formula & space group & system & theory & remark & result \\
\hline
4H-carborundum & P6₃mc, #186 & C self-interstitial, 4H polytype, charge 0, spin 1, about Cs symmetry, nucleus: Si with 4 C at 1.78 to 1.88 Å, 1.78 Å from the atom with the most spin, mean of 2 alike & r2SCAN on HSE06 geometries & the isotropic part lacks core polarization & ²⁹Si isotropic hf coupling (A_xx + A_yy + A_zz)/3 -43.7 MHz; ²⁹Si anisotropic hyperfine parameter b (with A∥ = a + 2b) -3.74 MHz \\
initially bare (100)-oriented MgO after a surface uptake of 5.7 × 10¹⁴ HCl/cm² & - & 1.41 nm² supercell & HSE06//r2SCAN+rVV10 & a rebuilt layer, which a real surface needn't reach & vacuum-referenced VBM of the slab's upper half -8.23 eV; CBM of the slab's upper half vs. vacuum -2.51 eV \\